## hexagonal lanthanum sesquioxide (P-3m1), complex formed by a F-for-O substitution and a N-for-O substitution, charge state 0, on the O site with 6 La neighbors at 2.73 Å and the O site with 4 La neighbors at 2.37–2.45 Å
r2SCAN results
remark: such values missed their lab check, which had only other elements
initial-state La 3d binding-energy shift from the perfect crystal (mean over 2 atoms 2.1 Å from the defect's centre): -0.23 eV
initial-state La 3d binding-energy shift from the perfect crystal (one atom 2.9 Å from the defect's centre): 0.13 eV
initial-state La 3d binding-energy shift from the perfect crystal (one atom 3.5 Å from the defect's centre, the lower in value of 2 sorts there): -0.25 eV
initial-state La 3d binding-energy shift from the perfect crystal (one atom 3.5 Å from the defect's centre, the higher in value of 2 sorts there): 0.03 eV
initial-state La 3d binding-energy shift from the perfect crystal (one atom 3.7 Å from the defect's centre): -0.16 eV
initial-state La 3d binding-energy shift from the perfect crystal (mean over 2 atoms 4.0 Å from the defect's centre): 0.07 eV